Calculated properties

When an H atom (neighbours Zn at 1.67 Å (which has 4 O), Zn at 1.71 Å (4 O); nearest O at 2.35 and 2.45 Å) at interstitial H (charge 0; as H on metal; nearest metals Zn at 1.7 Å, Zn at 1.7 Å, Ga at 2.7 Å, Zn at 3.1 Å and In at 3.2 Å) in amorphous In-Ga-Zn-O (In:Ga:Zn = 1:1:2) is calculated with r2SCAN (remark: a learned potential made the glass; the structure isn't a minimum in HSE06; this form is never the stable one in HSE06), the ¹H isotropic hyperfine coupling constant is 560 MHz, the ¹H hyperfine interaction along the principal axis of weakest coupling is 559 MHz, the principal value of A(¹H) with the second-largest magnitude is 560 MHz and the principal hyperfine parameter Aii of ¹H (largest in magnitude) is 562 MHz.
We ran DD-r2SCAN + one-dimensional multiphonon theory with HSE06 coupling on a substitutional Cr impurity (Cr_Ge) in Ge (spin-polarized, total moment 2 μB at charge state 0 and 3 μB at charge state -1) (remark: may be a broken-symmetry spin state; the carrier changes its orbital on the way; from an extrapolated curve; other routes probably dominate; such values missed their lab check badly, and real capture can be far faster) and found that its direct multiphonon-emission cross section for conduction-band electron capture at 300 K, q = 0 is 3.7e-17 cm².
When the band of the Si-Cl stretch of Cl bonded to Si (one mode per cell) at the reacting site after the step SiH2Cl2(g) → SiH2Cl* + Cl* (at two bonded surface atoms (bare Ge and bare Ge)) on otherwise H-covered Si(110) (1.3 nm² cell) is calculated with PBEsol (remark: the product may have lower forms), the wave number (harmonic) is 525 cm-1.
We ran harmonic transition-state theory on RPBE//rev-vdW-DF2 on the surface step AlBr* + H* → Al* + HBr* on an Al3Sc(111) surface terminated by both Al and Sc (remark: only an estimate, as no saddle converged) and found that its log10 of the forward rate constant in s⁻¹ at 200 °C, per site at unit coverages is -6.0, its log10 of the forward rate constant in s⁻¹ at 300 °C, per site at unit coverages is -2.4 and its log10 of the forward rate constant in s⁻¹ at 400 °C, per site at unit coverages is 0.2.
When C at the O position neighboring C at the Al position (C_O–C_Al) in alpha-Al2O3 (charge -1, C1 symmetry, local vibrational mode: the 2nd highest of 3) is calculated with r2SCAN (remark: its lab check passed, but had no case like this), the change in harmonic wavenumber when both of the defect's carbon-12 atoms are replaced by carbon-13 is -23.8 cm-1.
We ran HSE06 on an interstitial N2 molecule in amorphous In-Ga oxide (In:Ga = 1:1) (at a site beside a void where it rests at charge 0 as an N2 molecule, with N bonded to no metal, and N bonded to no metal, Fermi level at the conduction band minimum, against N2 gas) (remark: a learned potential made the glass; not checked against measurements; without dispersion; one site in one model) and found that its defect formation energy E^f[X^q] for q = 0 is 2.14 eV.
We ran r2SCAN on Cu at the N position (Cu_N) in Nb4N3 (I4/mmm) (lowest-energy inequivalent site, rich limits bounded by the elemental phases or spontaneous vacancy formation, competing compounds not considered) (remark: not checked against measurements) and found that its heat of solution of bulk copper at the Nb-rich limit is 3.28 eV and its heat of solution of bulk copper at the N-rich limit is 5.45 eV.
When the reaction [C5H7O2]* + Mo(cht)(CO)3 → [C5H7O2]Mo(cht)(CO)2* + CO (Mo(cht)(CO)3 = tricarbonyl(cycloheptatriene)molybdenum) at a full inhibitor layer of acetylacetone (enol) (bound by Hacac → C5H7O2* + ½ H2; 3.3 per nm²) on Mo (110), bare (supercell area of 1.54 nm²) is calculated with optB88-vdW//r2SCAN+rVV10 (remark: not checked against measurements; an unconfirmed saddle), the TS energy relative to separated reactants is 1.34 eV and the ETS − EIS, with the adsorbed state as initial state (IS) is 2.15 eV.
We ran BEEF-vdW on rescaled rev-vdW-DF2 geometries on Al-terminated RuAl(100) with one Ru atom 4.3 Å below the surface replaced by Ir (remark: the same calculation in rev-vdW-DF2 missed its lab check on pure metals; run without spin, though it may be magnetic) and found that its substitution energy of Ir for Ru relative to bulk Ir and bulk Ru is -0.81 eV.
We ran HSE06 on Zr5Sn4 (P63/mcm) (r2SCAN structure) and found that its Sharvin conductance per unit area through the (0001) plane is 0.405 ×10¹⁵ S/m², its Sharvin conductance per unit area through the (10-10) plane is 0.258 ×10¹⁵ S/m², its Sharvin conductance per unit area through the (11-20) plane is 0.261 ×10¹⁵ S/m² and its Sharvin conductance per unit area through the (10-11) plane is 0.374 ×10¹⁵ S/m².
We ran transition-state theory on ωB97M-V//r2SCAN+rVV10 with a CCSD(T) cluster correction on the reaction SiCl2(g) + H* → SiHCl2* (insertion in a surface bond) at a surface Si atom on H-terminated 4H-SiC(0001) (surface supercell of 0.98 nm²) (remark: not checked against measurements) and found that its lg(r/s⁻¹) per free surface site, gas → TS, 1 Torr, 1100 °C is -0.7, its lg(r/s⁻¹) per free surface site, gas → TS, 1 Torr, 1350 °C is -0.3 and its lg(r/s⁻¹) per free surface site, gas → TS, 1 Torr, 1600 °C is 0.1.
We ran G0W0@r2SCAN + r2SCAN relaxation energies on Pd in an interstitial position (Pd_i) in polar orthorhombic HfO2 (Pca21) (remark: a lower state may be missing; less sure for a partly filled d or f shell; a charge may not be stable; the host's gap may be too narrow; not converged with the cell's size; not checked against measurements) and found that its charge-state transition level (3−/2−) referenced to the VBM is 5.80 eV and its charge-state transition level (4−/3−) referenced to the VBM is 5.67 eV.